hexagonal-diamond Ge in P63/mmc, hexagonal, +3.6% isotropic strain within the (0001) plane / GGA-PBEsol / (0001) out-of-plane strain -1.039 %
B2NP in R3m, rhombohedral, -2% isotropic strain within the (0001) plane / GGA-PBE / (0001) out-of-plane strain 0.517 %
ordered W0.5Mo0.5Te2 in P-6m2, hexagonal, +3% isotropic strain within the (0001) plane / rev-vdW-DF2 / (0001) out-of-plane strain -1.484 %
PbSiC2 in P3m1, -2% biaxial strain in the (0001) plane / GGA-PBE / (0001) out-of-plane strain 0.567 %
Cd6S5Te in P3m1, trigonal, -0.75% isotropic strain within the (0001) plane / GGA-PBEsol / (0001) out-of-plane strain 0.688 %
TiSe in P63/mmc, hexagonal, +2.4% isotropic strain within the (0001) plane / GGA-PBEsol / (0001) out-of-plane strain -1.769 %
Li6CdIn5 in P3m1, trigonal, -0.8% isotropic strain within the (0001) plane / GGA-PBEsol / (0001) out-of-plane strain 0.157 %
CuPt-type In0.5Ga0.5As, +4.5% isotropic strain within the (0001) plane / GGA-PBEsol / (0001) out-of-plane strain -2.322 %